First-principles data

Within scalar-relativistic r²SCAN, an isolated pair of neutral Be and V atoms (lowest electronic state found, head-on collision, by centre-of-mass energy) (remark: not checked against measurements; r2SCAN's free V atom has a configuration that isn't the lowest in CCSD(T)) is found to have a minimum approach distance at an energy of 1 eV of 1.659 Å, a minimum approach distance at an energy of 3 eV of 1.472 Å, a minimum approach distance at an energy of 10 eV of 1.147 Å, a minimum approach distance at an energy of 30 eV of 0.902 Å and a minimum approach distance at an energy of 100 eV of 0.672 Å.

electron-induced heterolytic cleavage of gas-phase TaO into the Ta cation and the O anion was studied in PBE0-D3(BJ)//ωB97X-D3(BJ) (remark: not checked against measurements; an atom's spin-orbit lowering may be too small), where its 0 K thermochemical limit for the reaction equals 13.79 eV.

The reaction HfCp(NMe2)3 → C11H22HfN3* + H* (by C-H scission; HfCp(NMe2)3 = (cyclopentadienyl)tris(dimethylamido)hafnium) at a full inhibitor layer of 1-octanethiol (bound by OctSH → C8H17S* + ½ H2; 6.1 per nm²), less one molecule per cell, on Cu (111), bare (1.48 nm² supercell, gas pressure 10 Pa) was studied in transition-state theory on optB88-vdW//r²SCAN+rVV10 (remark: not checked against measurements; a lower path may exist; a surface atom is drawn up, over an unknown barrier; from a constrained structure, not a true saddle; with estimated vibrations), where its Arrhenius activation energy of the reaction from the adsorbed state at 250 °C equals 5.35 eV, its log10(k/s⁻¹) from the adsorbed state at 250 °C equals -38.8 and its log10 of the reaction probability per surface collision at 250 °C equals -51.2.

wurtzite Al0.67Sc0.33N containing 16.7 at.% gadolinium relative to total cations (unstressed, one Al24Sc16Gd8N48 SQS, uniform polarity inversion across the flat-layer hexagonal state) was studied in r²SCAN, where its spontaneous polarization Ps (half the switched charge along c) equals 94.3 μC/cm².

Within HISS, an N vacancy near the interface of Si3N4 on the polar faces of Al0.25Ga0.75N (1.2 Å into the amorphous Si3N4 from interface 1, the metal face, (0001), of Al0.25Ga0.75N against Si3N4, at a site bonded to 1 Ga + 2 Si) (remark: one site in one model; a metastable level in HSE06; the same calculation in HSE06 missed its lab check) is found to have an E(+3/+2) − EV, with EV of Al0.25Ga0.75N of 1.80 eV and an E(+2/+1) − EV, with EV of Al0.25Ga0.75N of 1.09 eV.

A pair made of interstitial F and a substitutional C impurity at the O site in alpha-quartz SiO2 (P3221, #154) (charge 0, spin 1/2, about C1 symmetry, nucleus: O with 2 Si at 1.61 to 1.62 Å, 3.47 Å from the atom with the most spin) was studied in PBEsol on HSE06 geometries, where its a_iso(¹⁷O) equals -2.17 MHz, its ¹⁷O dipolar hyperfine coupling T (A∥ = a_iso + 2T) equals -0.55 MHz, its nuclear quadrupole coupling constant of ¹⁷O equals -5.17 MHz and its Voronoi spin population of the atom equals 0.006 electrons.

Within HSE06, a substitutional Y impurity at the Ti site in anatase TiO2 (I41/amd, #141) (charge +1, spin 1, about D2d symmetry, nucleus: O with 2 Ti at 2.13 to 2.14 Å and 1 Y at 2.33 Å, with the most spin, mean of 2 alike) (remark: a lower, rearranged state exists) is found to have an a_iso(¹⁷O) of -24.2 MHz, a ¹⁷O dipolar hyperfine coupling T (A∥ = a_iso + 2T) of -65.2 MHz, a nuclear quadrupole coupling constant of ¹⁷O of -14.7 MHz, an asymmetry parameter of the electric-field-gradient (EFG) tensor of 0.30, a Voronoi spin population of the atom of 0.896 electrons and a site-projected net spin of s character (PAW sphere) of 0.013 electrons.

Within PBEsol (partly with r²SCAN force constants) + T-matrix and Boltzmann transport, a substitutional Na impurity at the Ga site in zinc-blende GaAs (1E20 defects/cc, defect charge -2, free-carrier scattering off) (remark: the same calculation in r2SCAN missed its lab check on dopants that give free carriers; rough, as an atom is too loosely held to be harmonic) is found to have a κ_lat at 300 K with the defects modeled as pure mass disorder of 32.1 W/(m K).

Within HSE06 on r²SCAN+rVV10 geometries, the 180° (010) wall between ferroelectric domains of Pca21 orthorhombic ZrO2 (with the tetragonal pattern reversed and the polar layers shifted by half a cell, strained across the polar axis by 0% along a and -1.5% along b) (remark: not checked against measurements) is found to have a calculated VBM–CBM gap (of a single domain, on the supercell's k-mesh) of 5.50 eV, a calculated VBM–CBM gap (with the walls, on the supercell's k-mesh) of 4.95 eV, a VBM shift relative to a single domain of 0.45 eV and a CBO relative to a single domain of -0.10 eV.

Within transition-state theory on rev-vdW-DF2//r²SCAN+rVV10, the reaction O-H* + MoO2Cl2 → O-MoO2Cl* + HCl at a full inhibitor layer of 1,2-ethanedithiol (bound by ethanedithiol + OH* → C2H5S2* + H2O; 2.7 per nm²) on amorphous Al2O3 with 7.2 OH per nm² (1.11 nm² cell, gas at 10 Pa) (remark: not checked against measurements; one patch of a glass that a learned potential made; the slab has a lower form; with estimated vibrations) is found to have a log10(k/s⁻¹) from the adsorbed state at 400 °C of 2.0.

A surface Ga atom (bonded to 3 N, and to O of the adsorbate; level with the adsorbate-free surface's top heavy atom; Ga-N 1.90 to 1.93 Å, Ga-adsorbate O 1.87 Å) beside reacted acetylacetone (enol) (split into C5H7O2 (on Ga) and H (on N)) on clean GaN(10-10) slab (1.01 nm⁻² coverage) was studied in r²SCAN ΔSCF on r²SCAN+rVV10 geometries (remark: its lab check passed, but had no case like this; its calibration, in a metal, may not carry over; other products may be lower), where its Ga 2p3/2 XPS peak position on a binding-energy scale zeroed at the adsorbate-free surface's vacuum level and calibrated with one measured line equals 1122.25 eV.

the gas-phase reaction Hf(CH3O)(MeCp)2(CH3) + cyclo[NHSiH2NHSiH2] → Hf(NHSiH2NHSiH2CH3)(CH3O)(MeCp)2 (second reactant: a molecular model of a silazane ring of two Si; surface modeled: silicon nitride) was studied in ωB97X-D3(BJ), where its charge on the hafnium centre in the product by Hirshfeld partitioning equals 0.60 e and its partial charge on the reaction-site silicon of the product (Hirshfeld) equals 0.37 e.